PET-MAD-S 1.6 (machine-learned potential) run on tetragonal Mg3BN3 (P4/mmm), -0.75% biaxial strain in the (100) plane finished: lowest optical-branch frequency at the BZ center (negative for an imaginary mode) = 153.8 1/cm
SCAN run on trigonal Mg2PbSnSe2Te2 (P3m1), -3% biaxial strain in the (0001) plane finished: electron effective mass = 0.42 m0
PBEsol+DMFT run on rhombohedral V2TaC2 (R-3m), -0.8% biaxial strain in the (11-20) plane finished: largest persistent d-electron local moment in the paramagnet = 0.141 μB, largest instantaneous d-electron local moment = 1.773 μB, quasiparticle mass renormalization = 1.202
HSE06 run on tetragonal BaF2 (P4/nmm) finished: calculated density = 5.276 g/cm^3, avg. NN distance rNN = 2.608 Å, cell parameter a = 4.048 Å, length of lattice vector c = 6.734 Å, average Ba-site bond length (9 nearest neighbors) = 2.773 Å; vs experiment: BaF2 (CaF2 type, Fm-3m): density = 4.893 g/cm³
PET-OMat-S (machine-learned potential) run on trigonal Ni7Co2 (P-31m) finished: E_form = 0.00 eV/atom
r²SCAN run on monoclinic PbCs2Cl4 (C2/m) finished: lowest optical-branch frequency at the BZ center (negative for an imaginary mode) = 37.24 1/cm
mBEEF run on B5PBi2Sb2 (Imm2) (remark: doubtful: so small a gap may close between the k-points) finished: calculated band-gap energy = 0.09 eV
r²SCAN+D3(BJ) run on monoclinic WSnS3Se (C2/m) finished: average volume per atom = 21.6 A^3/atom
RPA@r²SCAN run on trigonal CdGeTeO6 (P312) finished: E_form = -1.49 eV/atom
MACE-MPA-0 (machine-learned potential) run on epsilon-W2C finished: average volume per atom = 12.7 A^3/atom
OFR2 run on rhombohedral Bi6OsO12 (R-3), at 12 GPa finished: mean density of states in a window of roughly ±0.4 eV centred on EF = 0.302 states/eV per atom
PET-OMat-S (machine-learned potential) run on Zr4NiPdGe2Si2 (Cm) finished: E_form = -0.88 eV/atom
LDA (VWN) run on CuCr2Te4 (Fd-3m), spins up-up-down-down finished: mean density of states in a window of roughly ±0.4 eV centred on EF = 0.461 states/eV per atom, maximum spin magnetic moment on a single atom = 2.739 μB, energy relative to the ferromagnetically initialized state = 87.81 meV per Cr atom; vs experiment: CuCr2Te4 (spinel, Fd-3m): ordered moment = 3.1118 μB (for Cr, 4.2 K, B site)
PBEsol run on rhombohedral SnIn2AgAu2 (R3m), -1.2% biaxial strain in the (0001) plane (remark: doubtful) finished: E(ε) − E(0) = 2.031 meV atom⁻¹
PBEsol+DMFT run on cubic Ti2V (Fd-3m) finished: largest persistent d-electron local moment in the paramagnet = 1.673 μB, largest instantaneous d-electron local moment = 2.521 μB, quasiparticle mass renormalization = 1.914
MACE-MPA-0 (machine-learned potential) run on orthorhombic YLa3Ca2O8 (Amm2) finished: lowest optical-branch frequency at the BZ center (negative for an imaginary mode) = -209.3 1/cm
HISS run on orthorhombic PbCa3H2 (Cmcm) finished: calculated band-gap energy = 0.67 eV
MACE-MPA-0 (machine-learned potential) run on trigonal Zn2CdCuO4 (P3m1) finished: lowest optical-branch frequency at the BZ center (negative for an imaginary mode) = 37.54 1/cm
HISS run on monoclinic Sn2Cu3Pd4 (C2/m), +2% biaxial strain in the (100) plane finished: calculated band-gap energy = 0.00 eV
HSE06 run on tetragonal SnNi2La2SiN2 (P4mm) finished: stiffness matrix element C33 = 241.6 GPa, stiffness matrix element C44 = 77.88 GPa, νH = 0.310, vL (polycrystal) = 5.330 km s⁻¹, polycrystalline transverse sound velocity = 2.794 km s⁻¹, ΘD (elastic) = 365.7 K
MACE-MPA-0 (machine-learned potential) run on tetragonal IrRb2Br5 (P4/mmm) finished: average volume per atom = 37.0 A^3/atom
PBEsol run on monoclinic SbIn3S4Te2 (Cm), -1.6% uniaxial strain along [001] finished: average volume per atom = 30.9 A^3/atom
r²SCAN run on orthorhombic Al7P3As3Sb (Imm2) finished: calculated density = 3.290 g/cm^3, avg. NN distance rNN = 2.430 Å, cell parameter a = 4.003 Å, length of lattice vector b = 4.004 Å, length of lattice vector c = 39.56 Å, average Al-site bond length (4 nearest neighbors) = 2.452 Å
PBEsol run on CsNaMgPb (Ama2), -0.75% uniaxial strain along [001] finished: average volume per atom = 39.6 A^3/atom
HSE06 run on rhombohedral AuLiBr2 (R-3m) finished: electron effective mass = 0.42 m0
HSE06+BSE run on GeO2 (I4/m) finished: binding energy Eb of the lowest-energy direct exciton = 0.528 eV, BSE refractive index at 589 nm = 1.843; vs experiment: GeO2 (amorphous): refractive index = 1.607 (at 589 nm)
PBEsol+D3 run on tetragonal CdK2GeSe4 (I-4) (remark: doubtful: it relaxed to a cell whose proportions differ from the given one's by over 8%) finished: calculated band-gap energy = 1.43 eV
PBEsol run on orthorhombic PbSiGe2 (Pmm2), -0.75% biaxial strain in the (001) plane finished: average volume per atom = 25.8 A^3/atom
HSE06 run on Al5Y3O12 garnet finished: calculated band-gap energy = 6.27 eV; vs experiment: band gap = 6.5 eV
PET-OMat-S (machine-learned potential) run on tetragonal AlRu2Ti3 (P4/mmm) finished: average volume per atom = 15.1 A^3/atom
r²SCAN run on tetragonal Zr2LaMg3 (P4/mmm) finished: cell parameter a = 3.251 Å, length of lattice vector c = 13.93 Å, calculated density = 4.448 g/cm^3, avg. NN distance rNN = 3.161 Å
r²SCAN run on VWSiC3 (P3m1) finished: calculated band-gap energy = 0.00 eV